Calculated properties

Zr3CBi in #65 by r2SCAN → average Bader volume per Zr atom 16.9 Å3, average Bader volume per C atom 15.8 Å3, average Bader volume per Bi atom 34.1 Å3
TlLu(SeO4)2 in #164 by r2SCAN → ΔE_f -1.5 eV/atom
Ti3Rh2Sn3 in #189 by r2SCAN → PDOS(E_F) of titanium 3d orbitals per eV per atom of Ti 1.11, PDOS(E_F) of rhodium 4d orbitals per eV per atom of Rh 0.43, PDOS(E_F) of tin 5s orbitals per eV per atom of Sn 0.045, PDOS(E_F) of tin 5p orbitals per eV per atom of Sn 0.25
Ca8Pd2Cu in Cm by r2SCAN → average Bader volume per Ca atom 21.8 Å3, average Bader volume per Pd atom 58.4 Å3, average Bader volume per Cu atom 53.8 Å3